DFT results

c-CCH(O)CH2CH2CCHCH2CH2/Ru(0001) | rev-vdW-DF2 | net Bader charge on the adsorbate: -1.08 e | work function change on adsorption (one adsorbate per 1.02 nm²): -0.95 eV | highest harmonic wavenumber of the adsorbate: 2999 cm-1